Computed values

a (1 1 0)-oriented tetragonal ordered TlBr0.8I0.2 surface [I4/mmm] (slab thickness = 13.3 Å) was studied in HSE, where its calculated smallest direct gap equals 3.112 eV. rhombohedral MgPd6Ga8 [R-3] was studied in MS-PBEl (remark: doubtful: it includes the strain energy of another functional's geometry), where its formation energy equals -0.62 eV per atom. Within vdW-DF3-opt2, a (1 1 0)-oriented orthorhombic Ti3Sn surface (slab thickness = 15.0 Å) (remark: doubtful: it includes the strain energy of another functional's geometry) is found to have a surface energy of 1.76 J/m². Within HSEsol, V_Ir⁰ in orthorhombic Zr3IrN [Cmcm] (supercell of 30 atoms) is found to have a density of states within about 0.4 eV of the Fermi level of 0.460 states/eV per atom. Within r²SCAN, a (0 0 1)-oriented orthorhombic Ta6Mo5Co surface [Immm] (slab thickness = 6.7 Å) is found to have a density of states within about 0.2 eV of the Fermi level of 0.924 states/eV per atom, a spin polarisation near the Fermi level of -5.43 % and a largest spin moment on one atom of 1.650 μB. Within LDA, Re substituting for Ta in wolframite InTaO4 [P2/c] (1 in 4) (remark: doubtful: it includes the strain energy of another functional's geometry) is found to have a substitution energy of 6.07 eV. Within GGA-PBEsol, monoclinic Li3PTe2Se2 [Pc] is found to have a mean distance from Se to its nearest neighbour of 2.226 Å and a mean distance from Te to its nearest neighbour of 2.456 Å. a (0 1 0)-oriented monoclinic V3Se4 surface [C2/m] (slab thickness = 8.3 Å) was studied in HSEsol (remark: not the ground state; doubtful: it includes the strain energy of another functional's geometry), where its surface energy equals 0.57 J/m². Within GGA-PBEsol, the (100) surface of Au8In [C2/m] (4.3 Å film) (remark: doubtful) is found to have a density of states within about 0.2 eV of the Fermi level of 0.275 states/eV per atom. Within TM, the (100) surface of Ga8Al3 [C2/m] (12.8 Å film) is found to have a calculated band gap of 0.00 eV. Sn2PbGe2STe4 [P1] was studied in PBEsol0 (remark: doubtful: it includes the strain energy of another functional's geometry), where its energy of mixing from Sn2Ge3STe4 and Sn2Pb3STe4 in the Cm structure equals -1.060 meV/atom. Within HSE, a (11-20)-oriented trigonal MnFePdNi surface [P3m1] (slab thickness = 3.8 Å) is found to have a work function of 3.93 eV. Within GGA-PBEsol, Zn_Ga (site 3 of 4) in monoclinic In3Ga4PAs6 [Cm] (1 in every 12 substituted) is found to have a substitution energy of 0.62 eV. Within TM, a (1 1 0)-oriented cubic BaMg3 surface [Fm-3m] (slab thickness = 11.0 Å) is found to have a work function of 2.45 eV. Ga substituting for Ta (site 1 of 3) in TaSe2 [P-6m2] (25% Ga) was studied in r2SCAN+D3(BJ), where its lattice constant a equals 3.454 Å, its lattice constant c equals 25.77 Å, its mean distance from the doped site to its 6 nearest neighbours equals 2.549 Å and its change in volume per atom equals 0.588 %. Within GGA-PBEsol, a (10-10)-oriented hexagonal Mn surface [P63/mmc] (slab thickness = 8.5 Å) (remark: doubtful) is found to have a surface energy of 3.20 J/m². Within HSE, the (010) surface of CsLiPbSe2 [C2/m] (9.0 Å film) is found to have a surface energy of 0.19 J/m². Within r²SCAN, rhombohedral Pb2Sn2SeTe3 [R-3m] is found to have a lowest optical phonon at the zone centre (negative if imaginary) of -41.55 cm⁻¹. Within HSE, a (0 1 0)-oriented monoclinic In3GaN2As2 surface [Cm] (slab thickness = 7.7 Å) is found to have a calculated band gap of 1.35 eV. Within GGA-PBEsol, V_Cr⁰ (site 2 of 3) in orthorhombic NbCrCo [Amm2] (vs. pure elements, 36 atoms/cell) is found to have a formation energy of 2.13 eV. A thin (11-20)-oriented layer of LiZrSe2 (slab thickness of about 11 Å) was studied in r²SCAN, where its work function equals 4.18 eV. tetragonal ScNi2Zn [P4/mmm] was studied in r²SCAN, where its calculated band gap equals 0.00 eV. Within r²SCAN, a (10-10)-oriented trigonal Ta2W surface [P-3m1] (slab thickness = 7.9 Å) is found to have a work function of 3.93 eV. SrLaPt2P2 [P-3m1] was studied in HSE, where its density of states within about 0.4 eV of the Fermi level equals 0.207 states/eV per atom. Al substituting for Si in Y3Co7Si2 [C2/m] (1 in 6) was studied in r2SCAN+rVV10, where its density of states within about 0.4 eV of the Fermi level equals 0.716 states/eV per atom, its spin polarisation near the Fermi level equals -33.07 %, its net spin moment of the cell equals 20.46 μB and its largest spin moment on one atom equals 1.826 μB. tetragonal MgLaGa2Al [I-4m2] was studied in LDA, where its density of states within about 0.2 eV of the Fermi level equals 0.450 states/eV per atom. tetragonal CeIrIn5 [P4/mmm] was studied in HISS, where its density of states within about 0.4 eV of the Fermi level equals 0.279 states/eV per atom, its spin polarisation near the Fermi level equals -3.59 % and its largest spin moment on one atom equals 0.994 μB. Within r²SCAN, H_O (next to 1 Ru) in K2NiF4-type Sr2RuO4 (1 in every 20 substituted) is found to have a lattice constant a of 3.881 Å, a lattice constant c of 12.68 Å, a mean distance from the doped site to its nearest neighbour of 1.761 Å and a change in volume per atom of 0.669 %. Within HSE, rhombohedral Ag3Ga2 [R-3] is found to have a calculated band gap of 0.00 eV. Within r²SCAN, C substituting for N (site 5 of 5) in Sc5Al3N8 [Pmmm] (3.12% C) is found to have a lattice constant a of 3.046 Å, a lattice constant b of 4.400 Å, a lattice constant c of 12.28 Å, a mean distance from the doped site to its 6 nearest neighbours of 2.233 Å and a change in volume per atom of 0.373 %. Within r2SCAN+SOC, a (11-20)-oriented hexagonal BaCuSi surface [P-6m2] (slab thickness = 8.2 Å) is found to have a density of states within about 0.2 eV of the Fermi level of 0.730 states/eV per atom. a (1 0 0)-oriented tetragonal AgCuAl2Te4 surface [I-42m] (slab thickness = 9.1 Å) was studied in r²SCAN, where its surface energy equals 0.79 J/m².